{"compound": "Pt2HgSb", "space_group": "Pbcm", "system": "(210) surface", "method": "r²SCAN", "surface energy [J/m²]": 0.79}
{"compound": "LiMoOCl₂F₃", "space_group": "P1̄", "system": "(1̄11)-oriented surface", "method": "r2SCAN+rVV10", "surface energy [J/m²]": 0.24}
{"compound": "ThVN₃", "space_group": "C2/c", "system": "(010)-oriented surface", "method": "r²SCAN", "surface energy [J/m²]": 1.35}
{"compound": "MgTi₂N₃", "space_group": "C2/m", "system": "(131)-oriented surface", "method": "r²SCAN", "surface energy [J/m²]": 1.28}
{"compound": "InAlP2", "space_group": "I-42d", "system": "(101) surface", "method": "r2SCAN+rVV10", "surface energy [J/m²]": 1.21}
{"compound": "Bi₃Pt₃O₁₁", "space_group": "Pn3̄", "system": "(111)-oriented surface", "method": "r²SCAN", "surface energy [J/m²]": 1.46}
{"compound": "LaCuSbO", "space_group": "P4/nmm", "system": "(103)-oriented surface", "method": "r2SCAN+rVV10", "surface energy [J/m²]": 0.90}
{"compound": "Mg4P6ON12", "space_group": "I-43m", "system": "(100) surface", "method": "r²SCAN", "surface energy [J/m²]": 2.19}
{"compound": "Cd3Zn5Br16", "space_group": "C2", "system": "(101) surface", "method": "r2SCAN+rVV10", "remark": "perhaps lowered by a distortion", "surface energy [J/m²]": 0.28}
{"compound": "AlOF", "space_group": "R3m", "system": "(112̄0)-oriented surface", "method": "r2SCAN+rVV10", "surface energy [J/m²]": 0.62}
{"compound": "CsGaBr₄", "space_group": "Pna2₁", "system": "(201)-oriented surface", "method": "r²SCAN", "surface energy [J/m²]": 0.07}
{"compound": "AuCu3-type YIn₃", "system": "(111)-oriented surface", "method": "r²SCAN", "surface energy [J/m²]": 0.68}